First-principles data

Formula	Symmetry	System	Functional	Remark	Result
SiH3(NMe2) adsorbed on Ge(100)-(2×1), with one SH and one H on each dimer, and every SH on the same side of the row	-	coverage 0.78 per nm², reacted: SiC2H10N (with H from the surface, unbound)	RPBE-D3//r2SCAN+rVV10	not checked against measurements; other products may be lower	reactive adsorption energy from the gas (negative if exothermic) -0.61 eV
V_O–Cl complex near the a-La$_{2}$O$_{3}$/a-SiO$_{2}$ interface	-	0.5 Å into the amorphous La2O3 from interface 1	r2SCAN meta-GGA	one site in one model; shallow levels aren't counted; includes a wider rearrangement of the stack; its depth differs with its charge	stable charge with the Fermi level at the VBM of amorphous La2O3 1 e; stable charge with the Fermi level at the CBM of amorphous La2O3 -1 e
Sb$_{2}$Te$_{3}$	-	Te primary knock-on atom (PKA), tetradymite structure, bonded to 3 Sb, 140-atom cell at 0 K, at r2SCAN+rVV10's lattice, kicked about 3° off [000-1], 121° from pointing at a bonded neighbour, on a line that passes 2.2 Å from the Sb atom 4.8 Å ahead, one trajectory after a recoil of 10.9 eV	r2SCAN molecular dynamics	an atom ends near the limit at which its site counts as vacant	number of vacant Sb sites left 0.00; number of vacant Te sites left 0.00
second transition state in the aqueous oxidation of the Si-H bond of Si-H on the dimer of a nine-atom cage cut from Si(100) and capped with H (a cluster model of silicon) by H2O2 with F⁻	-	3 further explicit waters, etchant at 1 mol/L, its parts already together, multistep oxidation; at this point: H-O forms, Si-H breaks, O-O breaks and H transfer	B3LYP-D4/C-PCM	-	Si-H distance (bond to the leaving group) 1.564 Å; magnitude of the imaginary frequency 686 cm-1
non-crystalline Ga-Zn oxide of metal composition Ga:Zn = 1:1	-	O atom (bonded to 1 Ga and 2 Zn; 3.56 Å from the defect) at interstitial H (charge +1; as a hydroxyl; nearest metals Zn at 2.4 Å, Zn at 2.5 Å, Zn at 2.5 Å, Ga at 3.0 Å and Zn at 3.0 Å)	r2SCAN meta-GGA	such values missed their lab check; a learned potential made the glass	quadrupole coupling C_Q of ¹⁷O 3.46 MHz; field-gradient asymmetry η 0.77
slab of Pca2_1 Hf$_{0.5}$Zr$_{0.5}$O$_{2}$(111) in contact on both sides with the (111) surface of short-circuited iridium electrodes	-	6 cation planes thick, ordered alloy, fcc Ir strained to fit the film, abrupt single-domain model, polarization counted from cubic fluorite, with 1/2 O removed for each outermost cation at its top interface, polarized toward the top interface	RPBE on r2SCAN+rVV10 geometries	the same calculation in HSE06 missed its lab check	electron barrier (interface that the polarization points away from) 1.85 eV; electron barrier (interface that the polarization points toward) 1.76 eV; hole barrier (interface that the polarization points away from) 2.28 eV; hole barrier (interface that the polarization points toward) 2.36 eV
non-crystalline Ga-Zn oxide of metal composition Ga:Zn = 5:1	-	O atom (bonded to 3 Ga; 3.11 Å from the defect) at an O vacancy holding one H (charge +1; as H on metal; the missing O was bonded to 3 Ga; nearest metals Ga at 1.8 Å, Ga at 2.1 Å, Ga at 2.9 Å, Ga at 3.1 Å and Ga at 3.7 Å)	r2SCAN meta-GGA	not checked against measurements; a learned potential made the glass; includes a lasting rearrangement of the glass; without the cell's charged background, about 0.2 eV higher per unit of positive charge; with the core hole its sign may differ	initial-state O 1s binding-energy shift (relative to its element's mean in the defect-free film) 0.50 eV; initial-state O 1s binding-energy shift (relative to the same atom without the defect) 0.53 eV
La-doped monoclinic Hf$_{0.75}$Zr$_{0.25}$O$_{2}$ (P21/c) with La on 6.25% of cation sites and charge-compensating vacancies on 1.56% of O sites	-	stress-free, one quasi-random Hf23Zr7La2O63 cell	HSE06 on r2SCAN+rVV10 geometries	not checked against measurements	calculated band gap (counting any defect levels) 5.0 eV
pristine Pd(111)	-	Mo atom (bonded to 6 C, and to Pd of the surface) of intact adsorbed Mo(CO)6, coverage 0.95 per nm²	r2SCAN+rVV10	at best metastable, as a reacted form is lower	shortest bond length Mo-C 2.00 Å; longest bond length Mo-C 2.38 Å; bond length Mo-Pd (to the surface) 2.83 Å; height above the adsorbate-free surface's top heavy atom 2.4 Å
HfZrO$_{4}$	Pc	H$_{\mathrm{i}}$-V$_{\mathrm{O}}$ complex, on the O site with 2 Hf + 1 Zr neighbours at a mean 2.11 Å, net spin 1 μB at charge +2 and 0 μB at charge +1, in a metastable form at charge +1	HSE06 hybrid DFT	one charge is never the lowest (negative U); the pair isn't bound at some charges; such values missed their lab check	relaxation energy (charge +2, from the geometry of charge +1) 0.96 eV; Huang Rhys factor (charge +2, from the geometry of charge +1) 30; effective phonon energy (charge +2, along the +2/+1 configuration coordinate) 26 meV; relaxation energy (charge +1, from the geometry of charge +2) 0.87 eV; Huang Rhys factor (charge +1, from the geometry of charge +2) 27; effective phonon energy (charge +1, along the +2/+1 configuration coordinate) 25 meV
monolayer of WS2	-	one impact of a neutral 25 eV Ar atom, incident along the normal, aimed at a point 0.1 Å from the highest W atom, on a line that passes 1.77 Å from S at the top and 1.80 Å from S at the top, slab at 0 K, depths below the host's highest atom, negative above it	r2SCAN molecular dynamics	one trajectory, not a mean	distance from the projectile to its nearest atom (at 1.2 fs) 3.72 Å; distance from the projectile to its nearest atom (at 7.1 fs) 3.16 Å; distance from the projectile to its nearest atom (at 13.1 fs) 2.65 Å; distance from the projectile to its nearest atom (at 19.4 fs) 2.24 Å; distance from the projectile to its nearest atom (at 27.1 fs) 2.04 Å; distance from the projectile to its nearest atom (at 38.6 fs) 1.85 Å
amorphous In-Zn oxide (In:Zn = 5:1)	-	O atom (bonded to 3 In and 1 Zn; 3.39 Å from the defect) at an O vacancy (charge 0; the missing O was bonded to 3 In; nearest metals In at 1.6 Å, In at 1.7 Å, In at 2.0 Å and In at 3.8 Å)	r2SCAN meta-GGA	such values missed their lab check; a learned potential made the glass; the sign means little, as η is near 1	quadrupole coupling C_Q of ¹⁷O 2.67 MHz; field-gradient asymmetry η 0.91
non-crystalline In-Zn oxide of metal composition In:Zn = 1:2	-	Zn atom (bonded to 4 O at 1.98 to 2.04 Å) (the lower in coupling of 2 such), defect-free, quenched sample 7	r2SCAN with semicore states	such values missed their lab check; a learned potential made the glass	quadrupole coupling C_Q of ⁶⁷Zn -15.1 MHz
In$_{3}$AlAs$_{4}$	P$\bar{4}$3m	Pd$_{\mathrm{In}}$, an ordered alloy	DD-RSH-CAM	-	distance from the Pd atom to its nearest neighbour, As (charge +1) 2.44 Å; displacement of the Pd atom from the lattice site (charge +1) 0.09 Å; distance from the Pd atom to its nearest neighbour, As (charge 0) 2.42 Å; displacement of the Pd atom from the lattice site (charge 0) 0.28 Å; distance from the Pd atom to its nearest neighbour, As (charge -1) 2.46 Å; displacement of the Pd atom from the lattice site (charge -1) 0.02 Å
a-InGaZnO (In:Ga:Zn = 3:1:1)	-	O atom (bonded to 4 In; 2.74 Å from the defect) at an O vacancy (charge 0; the missing O was bonded to 4 In; nearest metals In at 1.9 Å, In at 2.3 Å, In at 2.6 Å, In at 2.6 Å and In at 2.8 Å)	r2SCAN meta-GGA	not checked against measurements; a learned potential made the glass; it may ionize in a larger cell; with the core hole its sign may differ	initial-state O 1s binding-energy shift (relative to its element's mean in the defect-free film) 0.07 eV; initial-state O 1s binding-energy shift (relative to the same atom without the defect) 0.09 eV
Ti$_{2}$AlC	P6$_{3}$/mmc	cleavage along the (10$\bar{1}$0) plane, MAX-phase structure, a corrugated cut whose sides interlock by 0.88 Å, with Al outermost on both sides	r2SCAN+rVV10 on r2SCAN geometries	not checked against measurements; r2SCAN probably overstates the clean faces' magnetism; this cut was chosen for its relaxed work, and a flat one may break fewer bonds	rigid work of separation (both faces together, unrelaxed) 4.87 J/m²; peak traction (in rigid separation, estimated at r2SCAN's peak opening) 32.0 GPa